| compound | theory | d(C–O) in the adsorbate [angstrom] | d(Mo–N) in the adsorbate [angstrom] | d(N–H) in the adsorbate [angstrom] |
|---|---|---|---|---|
| Mo(NH2)(CO) adsorbed on Mo/N-terminated β-Mo2N(001) | rev-vdW-DF2 | 1.25 | 2.18 | 1.02 |